| Crystal | Space group | Functional | Formation energy per atom [eV atom⁻¹] |
|---|---|---|---|
| triclinic AlVO6H6 | P1 | PBEsol | -1.63 |